Simulation summary

| compound | symmetry | theory | remark | result |
|---|---|---|---|---|
| CrAs2 | Pnnm | PBEsol | not the ground state | Hill-averaged shear modulus GH 60.71 GPa; isotropic Young's modulus in the Voigt–Reuss–Hill (VRH) scheme 155.5 GPa; maximum local spin moment 1.895 Bohr magnetons; νH 0.281; longitudinal sound velocity vl (polycrystalline) 5.455 km/s; transverse elastic wave velocity in the polycrystal 3.013 km/s |
| Mn2AlSi | I4mm | PET-OMat-S (machine-learned potential) | - | Hill-averaged shear modulus GH 85.48 GPa; isotropic Young's modulus in the Voigt–Reuss–Hill (VRH) scheme 216.9 GPa; single-crystal elastic constant C11 298.3 GPa; single-crystal elastic constant C12 48.39 GPa; single-crystal elastic constant C13 102.2 GPa; single-crystal elastic constant C33 311.7 GPa |
| Mg2In3GaO8 | R-3m | MACE-MPA-0 (machine-learned potential) | - | Hill-averaged shear modulus GH 58.20 GPa; isotropic Young's modulus in the Voigt–Reuss–Hill (VRH) scheme 152.1 GPa; single-crystal elastic constant C11 217.3 GPa; single-crystal elastic constant C12 93.69 GPa; single-crystal elastic constant C13 80.69 GPa; single-crystal elastic constant C33 237.7 GPa |
| LiBaScSb2 | I-4m2 | MACE-MPA-0 (machine-learned potential) | - | Hill-averaged shear modulus GH 13.65 GPa; isotropic Young's modulus in the Voigt–Reuss–Hill (VRH) scheme 35.12 GPa; single-crystal elastic constant C11 49.63 GPa; single-crystal elastic constant C12 15.20 GPa; single-crystal elastic constant C13 19.24 GPa; single-crystal elastic constant C33 40.65 GPa |
| V2S5 | C2/c | PET-OMat-S (machine-learned potential) | - | Hill-averaged shear modulus GH 41.57 GPa; isotropic Young's modulus in the Voigt–Reuss–Hill (VRH) scheme 102.2 GPa; νH 0.229; longitudinal sound velocity vl (polycrystalline) 5.875 km/s; transverse elastic wave velocity in the polycrystal 3.482 km/s; elastic Debye temperature θD 437.0 K |
| Li2ZnSnS4 | I-42m | PET-OMAD-S (machine-learned potential) | - | Hill-averaged shear modulus GH 18.50 GPa; isotropic Young's modulus in the Voigt–Reuss–Hill (VRH) scheme 48.64 GPa; single-crystal elastic constant C11 63.00 GPa; single-crystal elastic constant C12 42.78 GPa; single-crystal elastic constant C13 32.82 GPa; single-crystal elastic constant C33 54.66 GPa |
| MgHgZnSe3 | P3m1 | Hartree-Fock | - | Hill-averaged shear modulus GH 22.50 GPa; isotropic Young's modulus in the Voigt–Reuss–Hill (VRH) scheme 58.88 GPa; single-crystal elastic constant C11 85.90 GPa; single-crystal elastic constant C12 36.06 GPa; single-crystal elastic constant C13 30.47 GPa |
| Ti4NiPd | P4/mmm | PET-OMat-S (machine-learned potential) | - | Hill-averaged shear modulus GH 47.64 GPa; isotropic Young's modulus in the Voigt–Reuss–Hill (VRH) scheme 127.9 GPa; single-crystal elastic constant C11 197.3 GPa; single-crystal elastic constant C12 97.39 GPa; single-crystal elastic constant C13 122.9 GPa; single-crystal elastic constant C33 144.7 GPa |
| Ti2MoCu | P4/mmm | EAM (force field) | doubtful: it relaxed to a cell whose proportions differ from the given one's by over 8% | Hill-averaged shear modulus GH 59.23 GPa; isotropic Young's modulus in the Voigt–Reuss–Hill (VRH) scheme 154.9 GPa; single-crystal elastic constant C11 190.5 GPa; single-crystal elastic constant C12 107.1 GPa; single-crystal elastic constant C13 111.7 GPa; single-crystal elastic constant C33 169.3 GPa |
| Mg2Zn3S4Te | R3m | PBEsol | - | Hill-averaged shear modulus GH 17.28 GPa; isotropic Young's modulus in the Voigt–Reuss–Hill (VRH) scheme 47.34 GPa; single-crystal elastic constant C11 94.41 GPa; single-crystal elastic constant C12 45.28 GPa; single-crystal elastic constant C13 37.51 GPa; single-crystal elastic constant C33 117.8 GPa |
| NbMo2Si6 | C222 | PET-OMat-S (machine-learned potential) | - | Hill-averaged shear modulus GH 137.5 GPa; isotropic Young's modulus in the Voigt–Reuss–Hill (VRH) scheme 333.6 GPa; νH 0.213; longitudinal sound velocity vl (polycrystalline) 7.920 km/s; transverse elastic wave velocity in the polycrystal 4.784 km/s; elastic Debye temperature θD 654.6 K |
| Ba2La2Ag2SeS5 | Cm | SevenNet-0 (machine-learned potential) | - | Hill-averaged shear modulus GH 19.00 GPa; isotropic Young's modulus in the Voigt–Reuss–Hill (VRH) scheme 50.07 GPa; νH 0.318; longitudinal sound velocity vl (polycrystalline) 3.745 km/s; transverse elastic wave velocity in the polycrystal 1.936 km/s; elastic Debye temperature θD 213.8 K |